Crystal & observed & Theory & Remark & Result \\
\hline
BN (0001) (P6$_3$/mmc) covered by AuZn (111) (Pm-3m) & - & r2SCAN+rVV10 & this method failed a lab check: work of separation & work of separation 0.505 J/m2 \\
ZnSnAs$_2$ (100) (I-42d) covered by CaS (100) (Fm-3m) & - & r2SCAN+rVV10 & - & work of separation 0.708 J/m2; minimum atom–atom distance between film and substrate 2.67 Å; interface dipole (ID) -1.14 eV \\
AlP (111)A (F-43m) covered by Ag$_3$PSe$_4$ (010) (Pmn2$_1$) & - & r2SCAN+rVV10 & - & work of separation 1.03 J/m2; minimum atom–atom distance between film and substrate 2.40 Å; interface dipole (ID) 0.423 eV \\
R-3m BaSiF6(10-10) on C2/c Nb2O5(111) & - & r2SCAN+rVV10 & - & work of separation 0.642 J/m2; minimum atom–atom distance between film and substrate 2.29 Å; interface dipole (ID) -0.558 eV \\
interface between Ni (001) and polar orthorhombic hafnia-type ZrO$_2$ (210) & Ni on ZrO2: work of adhesion = 0.9 J/m² (liquid metal) & r2SCAN+rVV10 & this method failed a lab check: a work of adhesion's change between two substrates & work of separation 1.73 J/m2; metal–substrate work of adhesion W$_a$ (not exceeding 2σ_metal) 1.73 J/m2; contact angle θ 114 degrees \\
TbHg (100) (Pm-3m) covered by Pt (111) (Fm-3m), lattice match 4 & - & r2SCAN+rVV10 & - & work of separation 4.99 J/m2; minimum atom–atom distance between film and substrate 2.60 Å; contact potential difference V$_{CPD}$ 2.44 eV \\
Sr$_2$TiO$_4$ (001) (I4/mmm) covered by Na$_2$S (111) (Fm-3m) & - & r2SCAN+rVV10 & - & work of separation 0.669 J/m2; minimum atom–atom distance between film and substrate 2.25 Å; interface dipole (ID) -0.225 eV \\
CuAl$_2$ (110) (I4/mcm) covered by Ba$_2$Nb$_5$O$_9$ (001) (P4/mmm) & - & r2SCAN+rVV10 & - & work of separation 1.37 J/m2; minimum atom–atom distance between film and substrate 1.89 Å; contact potential difference V$_{CPD}$ -2.31 eV \\